Simulation summary

Calculations on a Ga vacancy near the Al2O3/Ga-terminated GaAs(001) interface (0.8 Å into the GaAs from interface 1, the upper cation-terminated (001) face of GaAs against Al2O3, at a site bonded to 2 As + 2 O) with HSE06 hybrid DFT (remark: one site in one model) yield a net spin moment (charge state -1) of 0.00 μB and a shortest distance across the vacancy, O-As (charge state -1) of 1.80 Å. Calculations on Al_Ga-F complex near the a-HfO2/a-InGaZnO4 interface (1.0 Å into the amorphous InGaZnO4 from interface 1) with HSE06 hybrid DFT (remark: one site in one model) yield a net spin moment (charge state -1) of 0.00 μB. Calculations on a Si vacancy with added 3 H near the interface of SiO2 on the polar faces of 4H-SiC (0.7 Å into the 4H-SiC from interface 1, the Si face, (0001), of 4H-SiC against SiO2) with HSE06 hybrid DFT (remark: one site in one model) yield a net spin moment (charge state +1) of 0.00 μB. With HSE06 hybrid DFT, we obtain for an O vacancy with added 2 H near the interface of SiO2 on Si(001) (model 3) (1.8 Å into the amorphous SiO2 from interface 1) (remark: one site in one model; the passivant doesn't stay bonded at the defect) a net spin moment (charge state +1) of 1 μB and a largest Hirshfeld spin of one atom, on Si (charge state +1) of 0.45 μB. With HSE06+D3(BJ), we obtain for an S vacancy with added Cl near the interface of amorphous HfO2 on monolayer WS2 (1.5 Å into the monolayer WS2 from interface 1) (remark: one site in one model) a net spin moment (charge state +1) of 0.00 μB, a length of the Cl atom's shortest bond, to W (charge state +1) of 2.457 Å and an intrinsic atomic orbital (IAO) charge of the Cl atom (charge state +1) of -0.01 e. Calculations on an N vacancy with added 2 F near the interface of HfO2 on GaN(0001) (1.5 Å into the GaN from interface 1, the Ga face, (0001), of GaN against HfO2) with HSE06 hybrid DFT (remark: one site in one model) yield a net spin moment (charge state +1) of 0.00 μB. Calculations on V_O with added S near the a-HfO2/a-In2O3 interface (5.4 Å into the amorphous HfO2 from interface 1) with HSE06 hybrid DFT (remark: one site in one model) yield a net spin moment (charge state +2) of 0.00 μB, a length of the S atom's shortest bond, to O (charge state +2) of 1.699 Å and an intrinsic atomic orbital (IAO) charge of the S atom (charge state +2) of 0.07 e. With HSE06 hybrid DFT, we obtain for Al-site Ti near the a-Al2O3/a-InGaZnO4 interface (0.5 Å into the amorphous Al2O3 from interface 2, at a site bonded to 4 O) (remark: one site in one model) a net spin moment (charge state +1) of 0.00 μB, a length of the Ti atom's shortest bond, to O (charge state +1) of 1.747 Å and an intrinsic atomic orbital (IAO) charge of the Ti atom (charge state +1) of 1.55 e. Calculations on an O vacancy near the interface of orthorhombic HfO2(100) on amorphous SiO2 (1.8 Å into the orthorhombic HfO2 from interface 2, at a site bonded to 3 Hf) with HSE06 hybrid DFT (remark: one site in one model) yield a net spin moment (charge state +1) of 1 μB, a shortest distance across the vacancy, Hf-Hf (charge state +1) of 3.43 Å and a largest Hirshfeld spin of one atom, on Hf (charge state +1) of 0.27 μB. Calculations on a vacant arsenic site near the boundary between the Al2O3 overlayer and indium-terminated InAs(001) (8.2 Å into the InAs from interface 2, the lower cation-terminated (001) face of InAs against Al2O3, at a site bonded to 4 In) with HSE06 hybrid DFT (remark: one site in one model) yield a net spin moment (charge state +3) of 0.00 μB and a shortest distance across the vacancy, In-In (charge state +3) of 5.20 Å. With HSE06 hybrid DFT, we obtain for an N vacancy near the interface of Si2N2O on Si(001) (0.2 Å into the Si from interface 1, at a site bonded to 3 Si) (remark: one site in one model; the defect moves or rebonds away from this site) a net spin moment (charge state +1) of 0.00 μB and a shortest distance across the vacancy, Si-Si (charge state +1) of 3.13 Å. With HSE06 hybrid DFT, we obtain for V_O with added S near the a-ZrO2/a-Al2O3 interface (0.1 Å into the amorphous Al2O3 from interface 1) (remark: one site in one model; the passivant doesn't stay bonded at the defect) a net spin moment (charge state +6) of 0.00 μB, a length of the S atom's shortest bond, to O (charge state +6) of 1.511 Å and an intrinsic atomic orbital (IAO) charge of the S atom (charge state +6) of 1.73 e.